* hydroxylated monoclinic HfO2(-111) surface (2.3 terminal OH/nm², 2.3 bridging OH/nm²), Hf atom (bonded to 12 C) of intact adsorbed HfCp2Me2, coverage 0.76 × 10¹⁴ cm⁻²: r²SCAN+rVV10 shortest Hf-C bond distance 2.26 Å, maximum Hf–C bond length 2.54 Å, height relative to the topmost heavy atom of the surface before adsorption 2.8 Å